Calculated properties

ordered Hf₀.₅Ti₀.₅N (space group P6₃/mmc)
functional: r2SCAN
formation energy: -1.9 eV/atom

ordered ScGa₀.₅Al₀.₅O₃ (space group P2₁/c)
functional: HSE06+D3
net magnetic moment: 0.0 μB/atom

Ti4Os5Ge (space group P21/m), (12-2) surface
functional: r2SCAN
work function: 4.7 eV

scheelite-type PbWO4 (space group I41/a)
functional: r2SCAN
density: 8.36 g/cm³
energy above competing phases: -66 meV/atom
cohesive energy: 5.78 eV/atom
measured: density 8.3 g/cm³ (scheelite, single crystal)

ordered Sn₀.₅Ge₀.₅F₃ (space group R3̄), without spin polarization
functional: r2SCAN
volume: 15 Å³/atom

Lu₃Pt₃Ti₂ (space group P6₃/mcm), without spin polarization
functional: r2SCAN
volume: 19 Å³/atom

LaS₆Sb₃ (space group P2₁/c)
functional: r2SCAN
formation energy: -0.8 eV/atom

CoPSe (space group Pbca)
functional: r2SCAN+rVV10
density: 6.42 g/cm³
energy above competing phases: 35 meV/atom
cohesive energy: 4.22 eV/atom
measured: density 6.39 g/cm³ (pararammelsbergite type, 298 K, X-ray density)

InO₂Tl (space group R32)
functional: r2SCAN+rVV10
net magnetic moment: 0.0 μB/atom

MgNbIrZn (space group F-43m)
functional: r2SCAN
computed least direct gap: 0.77 eV

La8BiGa15O36 (space group Cm)
functional: r2SCANh
computed band gap: 3.7 eV

As₂MgNi₄ (space group P4₂/mnm), (201) surface, without spin polarization
functional: r2SCAN
surface energy: 1.3 J/m2